{"formula": "transport of a substitutional P atom with an accompanying vacancy on the Al sublattice along the Σ3 (111)[1-10] symmetric tilt grain boundary of CsCl-prototype RhAl", "xc": "RPBE", "remark": "not checked against measurements", "defect segregation energy, E_seg, from the RhAl bulk to the boundary (negative for attraction) [eV]": -1.65}